Calculated properties

triclinic CsAg3F6 [P1, triclinic], neutral silver self-interstitial, simulation box of 30 atoms; HISS (remark: doubtful: the cells may be in different spin or electronic states, so their differences needn't come from the stated change); calculated largest gap near E_F 1.523 eV; calculated gap between the highest occupied and lowest unoccupied levels 1.359 eV
Hf2NiGe2 [C2/m]; MACE-MPA-0 (machine-learned potential); lowest optical phonon frequency at Γ (imaginary shown as negative) 68.99 1/cm
orthorhombic Cu2CdSiS2Te2 [Fmm2, orthorhombic], (110)-oriented surface, 11.5 Å thick film; HSEsol; calculated energy band gap 1.9 eV
tetragonal cerium dicarbide, (110)-oriented surface, 13.1 Å thick film; r²SCAN; WF 2.5 eV; vs experimental value: CeC2 (I4/mmm): work function 2.49 eV
Fe2CoNi4 [R3m]; PET-OMat-S (machine-learned potential); elastic stiffness c44 57.32 GPa; Poisson's ratio (Hill) 0.314; aggregate compressional wave velocity V_P 5.500 km/s; polycrystalline transverse sound velocity 2.863 km/s; Debye temperature from elastic wave velocities 428.6 K
Sc10Sb3As3 [P-62m], neutral Sc-on-Sb antisite, 32-atom cell, from the pure elements; r²SCAN; formation energy E_f 3.7 eV
monoclinic La2Ir2Ni [C2/m, monoclinic], silver at the iridium position, substitution level 1/12; BEEF-vdW; electronic DOS in a window of about ±0.4 eV centered on the Fermi energy 0.705 states/eV per atom
orthorhombic Cs2Ag2HfSe4 [C222, orthorhombic], niobium at the hafnium position, substitution level 1/4; r²SCAN; M_tot per cell 1 μ_B; largest single-site spin moment (m_max) 0.666 μ_B
monoclinic Ta2WGe3Si3 [C2, monoclinic]; HSE06; calculated energy band gap 0.0 eV
monoclinic Ag2HgGeSe3Te [Cm, monoclinic]; MACE-MPA-0 (machine-learned potential) (remark: without LO-TO splitting); highest phonon wavenumber at q = 0 (without LO–TO splitting) 218 1/cm
tetragonal ScHfZn2 [P4/mmm, tetragonal], neutral scandium antisite on the zinc site, relative to the pure elements, supercell of 32 atoms; PBEsol; formation energy E_f 1.7 eV
NbPd2 [I4/mmm], (100) surface, 10.0 Å film; r²SCAN; electronic DOS in a window of about ±0.2 eV centered on the Fermi energy 1.079 states/eV per atom
W5Ir4Ni [P4/mmm]; SOGGA; electronic DOS in a window of about ±0.2 eV centered on the Fermi energy 0.564 states/eV per atom
PdZrSb2, (100) film, about 8 Å thick (on the ordered crystal's own axes), with As for the outermost Sb; mBEEF (remark: doubtful); electronic DOS in a window of about ±0.2 eV centered on the Fermi energy 0.655 states/eV per atom
Y3AsTe2 [P-3m1], Sc substituting for Y (next to 3 As and 3 Te), 1 in 12; HSE06 (remark: doubtful: it includes the strain energy of another functional's geometry); energy of substitution 0.6 eV
monoclinic ordered RbCl0.8I0.2 [C2/m, monoclinic], (010)-oriented surface, 9.4 Å thick film; HSE12; electron affinity χ 1.2 eV